First-principles data

Calculations on Pb$_{2}$AgBr$_{5}$ [C2/c] with PBE yield a magnetization M of 0.00 μB per atom. With a test of r2SCAN+U's magnetic order (no splitting calculated), we obtain for CrPdLiF$_{6}$ [P4$_{2}$nm] a mean AM spin splitting at the HSE06 level of 0.000 eV. Calculations on CH3OSCl [P21/c] with r2SCAN+D4 yield a volume of 13.4 A^3/atom. With r²SCAN, we obtain for Mn$_{2}$Li$_{4}$P$_{3}$ [C2] a magnetization M of 0.44 μB per atom. Calculations on RbNaN$_{2}$O$_{6}$ [R3m] with r²SCAN yield a volume of 15.0 A^3/atom. Calculations on VTiBr$_{6}$ [P4$_{2}$/m] with a learned potential, on a structure that the potential relaxed and DFT didn't yield a volume of the MLFF-optimized structure without DFT optimization of 28.53 A^3/atom, a MLIP formation energy (MLIP-relaxed structure, no DFT relaxation) of -1.211 eV atom⁻¹ and a MLIP energy above competing phases (MLIP-relaxed structure, no DFT relaxation) of 21 meV atom⁻¹. Calculations on NbCsF$_{6}$ [R$\bar{3}$] with r2SCAN0 yield a magnetization M of 0.00 μB per atom. With PBE, we obtain for PbF4 [P-1] a theoretical density of 3.84 g cm⁻³, an energy above the lowest-energy combination of other phases of 21 meV atom⁻¹ and a cohesive energy of the solid of 3.32 eV atom⁻¹. Measurements on PbF4 (I4/mmm) find a density of 6.7 g/cm³ and a cohesive energy of 3.02 eV per atom (heats of formation). With r²SCAN, we obtain for BeB$_{2}$C$_{2}$ [Cc] an E$_{f}$ of -0.14 eV atom⁻¹. Calculations on La$_{2}$TeO$_{6}$ [P$\bar{3}$m1] with PBE yield a magnetization M of 0.00 μB per atom. With r2SCAN+rVV10, we obtain for PtNaRbC$_{2}$ [P2$_{1}$/m] a volume of 21.5 A^3/atom. With r2SCAN+rVV10, we obtain for Hg(CN)2 [I-42d] a magnetization M of 0.00 μB per atom. Calculations on AlCuMn$_{2}$Ti$_{2}$ [C2/m] with r²SCAN yield a theoretical density of 5.52 g cm⁻³, a cohesive energy of the solid of 4.12 eV atom⁻¹ and a density of states at the Fermi level of 0.44 per eV per atom. Calculations on Mn$_{2}$NiLiF$_{7}$ [Imma] with r2SCAN+U (remark: the magnetic order is undecided) yield a highest magnetic moment on any atom of 4.41 μB, a magnetization of 0.00 T and a magnetic energy difference ΔE = E$_{other}$ − E$_{FM}$ (lowest-energy other order) of -6 meV per magnetic atom. Calculations on trirutile VTa$_{2}$O$_{6}$ with r2SCAN+rVV10 yield a calculated electronic band gap of 0.36 eV. With HSE06, we obtain for rock-salt EuSe a calculated minimum vertical gap between the valence and conduction bands of 1.26 eV and a theoretical density of 6.40 g cm⁻³. In the lab, EuSe (Fm-3m) shows a density of 6.45 g/cm³ (halite).